| formula | case | functional | remark | gain of s electrons in the atom's sphere (relative to the same atom without the defect) |
|---|---|---|---|---|
| amorphous Ga-Zn-O with Ga:Zn = 1:5 | Ga atom (with a share of the trapped electrons; neighbours O at 1.88, 1.88 and 1.99 Å; nearest metal Zn at 2.50 Å; 2.54 Å from the defect) at interstitial H (charge -1; as a hydroxyl; nearest metals Zn at 2.3 Å, Zn at 2.4 Å, Zn at 2.5 Å, Ga at 2.5 Å and Zn at 2.7 Å) | r²SCAN | a learned potential made the glass; metals trap two of the electrons, and in HSE06 such forms are almost never as stable as charge +1; includes a lasting rearrangement of the glass | 0.10 |
| amorphous In-Ga-Zn oxide (In:Ga:Zn = 4:2:3) | In atom (with a share of the trapped electrons; neighbours O at 2.09, 2.16 and 2.17 Å; nearest metal In at 2.82 Å; 1.73 Å from the defect) at an O vacancy holding one H (charge -1; as H on metal; the missing O was bonded to 2 In and 2 Zn; nearest metals In at 1.7 Å, In at 2.1 Å, Zn at 2.3 Å, Zn at 2.3 Å and In at 3.2 Å) | r²SCAN | a learned potential made the glass; metals trap two of the electrons, and in HSE06 such forms are almost never as stable as charge +1 | 0.15 |
| amorphous Ga-Zn oxide (Ga:Zn = 5:1) | Ga atom (with a share of the trapped electrons; neighbours O at 1.84, 1.84 and 1.87 Å; nearest metal Ga at 2.39 Å; 1.76 Å from the defect) at an O vacancy with one H 2.2 Å away (charge -1; as H on metal; the missing O was bonded to 2 Ga and 1 Zn; the metals nearest to the vacant site are Ga at 1.6 Å, Ga at 1.7 Å, Zn at 2.4 Å, Ga at 3.0 Å and Ga at 3.1 Å) | r²SCAN | a learned potential made the glass; metals trap two of the electrons | 0.08 |
| amorphous In-Ga-O with In:Ga = 1:1 | In atom (with a share of the trapped electrons; neighbours O at 2.05, 2.23, 2.31 and 2.41 Å; nearest metal In at 2.70 Å; 3.71 Å from the defect) at interstitial H (charge -1; as a hydroxyl; nearest metals Ga at 2.3 Å, Ga at 2.6 Å, In at 2.6 Å, In at 2.9 Å and Ga at 3.1 Å) | r²SCAN | a learned potential made the glass; metals trap two of the electrons, and in HSE06 such forms are almost never as stable as charge +1; includes a lasting rearrangement of the glass | 0.13 |